DFT-r2SCAN run on ZrTiRh (P4/nmm) finished: states at the Fermi level = 0.60 per eV per atom
DFT-r2SCAN run on Co3Mn3S8 (R-3m) finished: states at the Fermi level = 0.30 per eV per atom
DFT-r2SCAN run on CaMnNb2N4 (Cmcm) finished: states at the Fermi level = 0.061 per eV per atom
DFT-r2SCAN run on LaMgPt2Ge2 (P-3m1) finished: states at the Fermi level = 0.45 per eV per atom
DFT-r2SCAN run on Sr2PtCu3As4 (P-4m2) finished: states at the Fermi level = 0.40 per eV per atom
DFT-r2SCAN run on ScCr2C2 (Fddd) finished: states at the Fermi level = 0.40 per eV per atom
DFT-r2SCAN run on Mn4RhS8 (C2/m) finished: states at the Fermi level = 0.10 per eV per atom
r2SCAN+rVV10 run on Ag2GaTe3 (Cc) finished: states at the Fermi level = 0.49 per eV per atom
r2SCAN+rVV10 run on AuAsTe (Cm) finished: states at the Fermi level = 0.32 per eV per atom
r2SCAN+rVV10 run on La10C4I15 (P-1) finished: states at the Fermi level = 0.19 per eV per atom
r2SCAN+U+rVV10 run on FeI2F2 (Cmmm) finished: states at the Fermi level = 0.11 per eV per atom
DFT-r2SCAN run on PdAg (I41/amd) finished: states at the Fermi level = 0.27 per eV per atom